First-principles data

Compound	System	Theory	Remark	Result
wurtzite ZnO co-doped with Li (4.17% of cation sites) and Sc (4.17% of cation sites)	stress-free, Zn44Li2Sc2O48 SQS supercell, one configuration, monodomain	r²SCAN+rVV10	this method missed its lab check	d33 15.2 pm/V; d31 -7.3 pm/V; d15 -14.0 pm/V; effective thin-film piezoelectric constant d33,f, clamped in plane, along c 7.08 pm/V
wurtzite AlN with Be on 18.8% of the cation sites and compensating vacancies on 6.25% of the N sites	stress-free, Al39Be9N45 SQS supercell, one configuration, monodomain	DFT (PBEsol)	the same calculation in r2SCAN+rVV10 missed its lab check	d33 6.8 pm/V; d31 -2.8 pm/V; d15 -2.9 pm/V; effective thin-film piezoelectric constant d33,f, clamped in plane, along c 4.91 pm/V
Ta- and N-doped o-Hf0.5Zr0.5O2 (Pca2₁), Ta on 3.12% of cation sites and N on 1.56% of anion sites	fully relaxed (zero stress), one Zr16Hf15TaO63N SQS realization, single ferroelectric domain, Voigt axes 1 ∥ long lattice vector and 3 ∥ P counted from fluorite	DFT (r2SCAN)	not checked against measurements	d33 -1.5 pm/V; d31 -4.3 pm/V; d32 -2.3 pm/V; d15 -3.9 pm/V; d24 7.8 pm/V; effective thin-film piezoelectric constant d33,f, clamped in plane, along c -3.40 pm/V
polar Pca2₁ phase of ZrO2 with 3.12 cat.% Ba and compensating vacancies on 1.56% of O sites	fully relaxed (zero stress), one Zr31BaO63 SQS realization, single ferroelectric domain, Voigt axes 1 ∥ long lattice vector and 3 ∥ P counted from fluorite	r²SCAN+rVV10	not checked against measurements	d33 -2.6 pm/V; d31 -2.3 pm/V; d32 -4.2 pm/V; d15 -3.2 pm/V; d24 7.6 pm/V; effective thin-film piezoelectric constant d33,f, clamped in plane, along c -4.62 pm/V
wurtzite AlN co-doped with Mg (4.17% of cation sites) and Si (4.17% of cation sites)	stress-free, Al44Mg2Si2N48 SQS supercell, one configuration, monodomain	r²SCAN+rVV10	this method missed its lab check	d33 5.2 pm/V; d31 -2.1 pm/V; d15 -2.6 pm/V; effective thin-film piezoelectric constant d33,f, clamped in plane, along c 3.97 pm/V
HfO2:Ce in the polar orthorhombic phase at 6.25% cation substitution, the dopants filling adjacent (010) cation planes in turn	fully relaxed (zero stress), Hf30Ce2O64 supercell, single ferroelectric domain, Voigt axes 1 ∥ long lattice vector and 3 ∥ P counted from fluorite	DFT (LDA)	not checked against measurements	d33 -3.3 pm/V; d31 -1.2 pm/V; d32 -1.8 pm/V; d15 -1.3 pm/V; d24 7.6 pm/V; effective thin-film piezoelectric constant d33,f, clamped in plane, along c -4.33 pm/V
Dy-doped wurtzite AlN with Dy on 8.33% of cation sites	stress-free, Al44Dy4N48 SQS supercell, one configuration, monodomain	r²SCAN+rVV10	this method missed its lab check	d33 7.0 pm/V; d31 -2.9 pm/V; d15 -3.1 pm/V; effective thin-film piezoelectric constant d33,f, clamped in plane, along c 4.99 pm/V
polar Pca2₁ phase of ZrO2 with 18.8 cat.% Al and compensating vacancies on 4.69% of O sites	fully relaxed (zero stress), one Zr26Al6O61 SQS realization, single ferroelectric domain, Voigt axes 1 ∥ long lattice vector and 3 ∥ P counted from fluorite	DFT (PBEsol)	not checked against measurements; the polar phase is strongly distorted; functionals disagree widely	d33 -2.1 pm/V; effective thin-film piezoelectric constant d33,f, clamped in plane, along c -3.17 pm/V
polar orthorhombic (Pca21) HfO2 with La on 3.12% of the cation sites and Nb on 3.12% of the cation sites	stress-free, one quasi-random Hf30LaNbO64 cell, single domain, axis 1 the long one and 3 along the polarization as counted from fluorite	DFT (LDA)	not checked against measurements	d33 -2.9 pm/V; d31 -1.9 pm/V; d32 -1.6 pm/V; d15 -1.7 pm/V; d24 8.1 pm/V; effective thin-film piezoelectric constant d33,f, clamped in plane, along c -4.11 pm/V
wurtzite Al0.75Sc0.25N with Mg on 8.33% of the cation sites and Si on 8.33% of the cation sites	stress-free, one quasi-random Al28Sc12Si4Mg4N48 cell, single domain	DFT (LDA)	the same calculation in r2SCAN+rVV10 missed its lab check	d33 20.4 pm/V; d31 -7.5 pm/V; d15 -3.1 pm/V; effective thin-film piezoelectric constant d33,f, clamped in plane, along c 11.49 pm/V
wurtzite AlN co-doped with Ca (16.7% of cation sites) and Ta (8.33% of cation sites)	stress-free, Al36Ca8Ta4N48 SQS supercell, one configuration, monodomain	r²SCAN+rVV10	this method missed its lab check	d33 10.3 pm/V; d31 -4.1 pm/V; d15 -4.8 pm/V; effective thin-film piezoelectric constant d33,f, clamped in plane, along c 6.60 pm/V
polar orthorhombic (Pca21) HfO2 with Tm on 12.5% of the cation sites and compensating vacancies on 3.12% of the O sites	stress-free, one quasi-random Hf28Tm4O62 cell, single domain, axis 1 the long one and 3 along the polarization as counted from fluorite	hybrid DFT (HSE06)	not checked against measurements	d33 -0.6 pm/V; d31 0.4 pm/V; d32 -2.3 pm/V; d15 2.1 pm/V; d24 7.3 pm/V; effective thin-film piezoelectric constant d33,f, clamped in plane, along c -1.25 pm/V
wurtzite AlN co-doped with B (4.17% of cation sites) and Y (4.17% of cation sites)	stress-free, Al44B2Y2N48 SQS supercell, one configuration, monodomain	DFT (PBEsol)	the same calculation in r2SCAN+rVV10 missed its lab check	d33 6.7 pm/V; d31 -2.8 pm/V; d15 -3.5 pm/V; effective thin-film piezoelectric constant d33,f, clamped in plane, along c 4.80 pm/V
Ce-doped polar orthorhombic Hf0.5Zr0.5O2 (Pca2₁) with Ce on 3.12% of cation sites	fully relaxed (zero stress), one Zr16Hf15CeO64 SQS realization, single ferroelectric domain, Voigt axes 1 ∥ long lattice vector and 3 ∥ P counted from fluorite	DFT (PBEsol)	not checked against measurements	d33 -2.5 pm/V; d31 -2.3 pm/V; d32 -2.4 pm/V; d15 -2.6 pm/V; d24 8.6 pm/V; effective thin-film piezoelectric constant d33,f, clamped in plane, along c -4.05 pm/V
polar orthorhombic (Pca21) HfO2 with Y on 6.25% of the cation sites and compensating vacancies on 1.56% of the O sites, with the dopants filling adjacent cation planes in turn, normal to the polar phase's c axis	stress-free, Hf30Y2O63 cell, single domain, axis 1 the long one and 3 along the polarization as counted from fluorite	DFT (r2SCAN)	not checked against measurements	d33 -1.6 pm/V; d31 -3.1 pm/V; d32 -2.0 pm/V; d15 -2.7 pm/V; d24 6.8 pm/V; effective thin-film piezoelectric constant d33,f, clamped in plane, along c -3.14 pm/V
wurtzite GaN co-doped with Sr (25% of cation sites) and Zr (25% of cation sites)	stress-free, Ga24Sr12Zr12N48 SQS supercell, one configuration, monodomain	r²SCAN+rVV10	this method missed its lab check	d33 19.8 pm/V; d31 -7.3 pm/V; d15 -6.7 pm/V; effective thin-film piezoelectric constant d33,f, clamped in plane, along c 10.89 pm/V